HSE06 predicts that CaPt6B2 [P6/mmm] (under 3 GPa) has a density of states within about 0.2 eV of the Fermi energy of 0.239 states/eV per atom.
LDA (VWN) predicts that Ag2SnSbSe4 [P2/m] has a computed band gap of 0.00 eV.
r2SCANh predicts that ordered Mg0.25Cd0.75S0.25Se0.75 [P3m1] (-4.5% biaxial strain in (0001), no Poisson relaxation) has a computed lowest direct band-gap energy E_dir of 2.175 eV.
PBEsol+D3(BJ) predicts that Rb3SbF6 [R3] (ε_biax = -2% in the (0001) plane) has a conduction-band effective mass of 1.72 m_0.